Simulation summary

| formula | space group | case | functional | remark | result |
|---|---|---|---|---|---|
| TiV2Ir | Ama2, No. 40 | (110) surface plane, 7.8 Å thick film | vdW-DF-C09 | - | density of states N(E) averaged over approximately EF ± 0.2 eV 1.329 states/eV per atom |
| Ag5Ga4 | I4/mmm | (110) surface, 14.0 Å film | r2SCAN meta-GGA | doubtful: the cells may differ in a second way, such as a distortion that only some of them made, so their differences needn't come from the stated change | surface energy 0.48 J/m2 |